compound	system	method	remark	d_min(Ag–X), X = any neighbouring atom [angstrom]
Ag interstitial in a-HfO2	q = +2, ensemble mean over amorphous models, lowest-energy site in each	r2SCAN	this method missed its lab check; a learned potential made the glass; charge or spin leaves the guest in some cells	2.07